## orthorhombic BaPd (Cmcm), (001) surface, outermost layer half a layer of BaPd, subsurface BaPd
r²SCAN results
surface energy per unit area: 0.71 J m⁻²

## BeP2O6 (C2221), (100) surface, ending in half a plane of O over half a plane of P, 2 O, half a plane of O and Be2P
r²SCAN results
surface energy per unit area: 1.09 J m⁻²

## cubic Nb3Al2N (P4132), (100) surface, outermost layer Nb, subsurface Al
r²SCAN results
surface energy per unit area: 2.49 J m⁻²

## monoclinic Ta2MoO6 (C2/m), (100) surface, outermost layer Mo, subsurface O
r²SCAN results
surface energy per unit area: 1.10 J m⁻²

## double perovskite Pb2MgTeO6 (Fm-3m), (100) surface, outermost layer half a layer of Pb2O2, subsurface MgTeO4
r²SCAN results
surface energy per unit area: 0.92 J m⁻²

## cubic Cs2PtH6 (Fm-3m), (111) surface, outermost layer Cs, subsurface 3 H
r²SCAN results
surface energy per unit area: 0.13 J m⁻²

## δ-AuSn (P63/mmc), (10-11) surface, ending in half a plane of Au over Sn
r²SCAN results
surface energy per unit area: 0.65 J m⁻²

## hexagonal Ir2Al5 (P63/mmc), (10-10) surface, outermost layer half a layer of Al, subsurface Al
r²SCAN results
surface energy per unit area: 1.56 J m⁻²

## hexagonal SrInSn (P63/mmc), (10-14) surface, outermost layer In, subsurface Sn, Sn, In and 4 Sr
r²SCAN results
surface energy per unit area: 0.54 J m⁻²

## LaFe2Ge2 (I4/mmm), (101) surface, ending in half a plane of La over Fe
r²SCAN results
surface energy per unit area: 1.39 J m⁻²

## orthorhombic TiCuIn (Cmcm), (010) surface, outermost layer TiIn, subsurface Cu
r²SCAN results
surface energy per unit area: 1.32 J m⁻²

## CsFe2Se3 (Cmcm), (130) surface, ending in Se over Se
r²SCAN+rVV10 results
surface energy per unit area: 0.28 J m⁻²